{"compound": "cubic YPtSb", "space_group": "F4̄3m, cubic", "system": "neutral missing Pt atom (v_Pt), 24-atom cell", "method": "PBEsol", "mean outward shift of the defect site's first shell of neighbours [Å]": -0.066, "largest shift of a host atom [Å]": 0.170}
{"compound": "HfZr7N8", "space_group": "C2/m", "method": "r2SCAN+D3(BJ)-ATM", "density of states within about 0.4 eV of the Fermi level [states/eV per atom]": 0.336}